[TPSS] NiIrSi in P4/nmm (remark: doubtful: it includes the strain energy of another functional's geometry): E_f = -0.52 eV atom⁻¹
[r2SCAN+rVV10] Y2Zn2Tl in P4/mbm: E_f = -0.45 eV atom⁻¹
[LAK] In₂Ni₃PdZr₂ in P4̄m2 (remark: doubtful: it includes the strain energy of another functional's geometry): E_f = -0.38 eV atom⁻¹
[HSE06 hybrid DFT] InAg₂Sc₃ in P4/mmm (remark: doubtful: it includes the strain energy of another functional's geometry): E_f = -0.38 eV atom⁻¹
[DFT (PBEsol)] Sr2NiAg in P63/mmc: E_f = -0.07 eV atom⁻¹
[vdW-DF2] ZnPdCo₂Sc₄ in R3̄m, ferromagnetic (remark: doubtful: it includes the strain energy of another functional's geometry): E_f = -0.48 eV atom⁻¹
[DFT-LDA] Ga₃Zn₃Au₂ in R32: E_f = -0.14 eV atom⁻¹
[TM] ZrSeTe in P1 (remark: doubtful: it includes the strain energy of another functional's geometry): E_f = -1.16 eV atom⁻¹
[rSCAN] Zn₆S₂Se₃Te in Pm (remark: doubtful: it includes the strain energy of another functional's geometry): E_f = -0.82 eV atom⁻¹
[r2SCAN meta-GGA] Pb3Sn3S2Te4 in P4mm: E_f = -0.39 eV atom⁻¹
[DFT (PBEsol)] InCaNO in Pca2₁: E_f = -1.38 eV atom⁻¹
[r2SCAN-L] MnZn₂PN₄ in Amm2 (remark: doubtful: it includes the strain energy of another functional's geometry): E_f = -0.43 eV atom⁻¹
[DFT (PBEsol)] HgCu₂SiS₂Se₂ in Fmm2: E_f = -0.35 eV atom⁻¹
[LAK] Y3Se2 in R-3m (remark: doubtful: it includes the strain energy of another functional's geometry): E_f = -1.50 eV atom⁻¹
[DFT (PBEsol)] Pt₅Fe in C2/m (remark: doubtful: the run may have ended in a false, metastable or unconverged electronic or spin state): E_f = 0.05 eV atom⁻¹
[MACE-MPA-0 (machine-learned potential)] Ga₃Cr₇ in C2/m: E_f = 0.11 eV atom⁻¹
[DFT (PBEsol)] B2 SnTe: E_f = -0.09 eV atom⁻¹ [experimental value: SnTe (Fm-3m): formation enthalpy -14.5 kcal/mol (298 K)]
[DFT (PBEsol)] NbAu₃Se₃Te in R3m: E_f = -0.30 eV atom⁻¹
[r2SCAN meta-GGA] CuIn2Bi in R3m: E_f = 0.08 eV atom⁻¹
[DFT (PBEsol)] perovskite KMgF3 in Pm-3m: E_f = -3.32 eV atom⁻¹
[r2SCAN+SOC] LaCdSrBaTe₄ in Imma, Imma-type order, 50% pairs of dissimilar atoms (remark: doubtful: it includes the strain energy of another functional's geometry): E_f = -1.53 eV atom⁻¹
[PET-OMat-S (machine-learned potential)] La3Pd2Ge2 in Immm: E_f = -0.85 eV atom⁻¹
[MACE-MPA-0 (machine-learned potential)] Al₅Cu₄Co in C2/m: E_f = -0.27 eV atom⁻¹
[DFT (PBEsol)] PtCoLaSi₂ in P4/nmm: E_f = -0.95 eV atom⁻¹
[GAM] K2RuF6 in P-3m1: E_f = -2.35 eV atom⁻¹
[N12] Au₅Co in C2/m (remark: doubtful: it includes the strain energy of another functional's geometry): E_f = 0.13 eV atom⁻¹
[r2SCAN meta-GGA] Co2NiCu in P21/m: E_f = 0.07 eV atom⁻¹
[DFT (PBEsol)] Ga₃Na₃Se₄Te₂, free-standing 2D crystal: E_f = -0.53 eV atom⁻¹
[rMS-RPBEl] SnRe2S5Te in P3m1 (remark: doubtful: it includes the strain energy of another functional's geometry): E_f = 0.05 eV atom⁻¹
[MACE-MPA-0 (machine-learned potential)] AuScBa₂S₆ in Fm3̄m: E_f = -1.06 eV atom⁻¹
[MACE-MPA-0 (machine-learned potential)] CuO in C2/m: E_f = -0.64 eV atom⁻¹ [experimental value: CuO (monoclinic, C2/c): formation enthalpy -157.3 kJ/mol]
[DFT (PBEsol)] RuTa in Cmcm: E_f = -0.21 eV atom⁻¹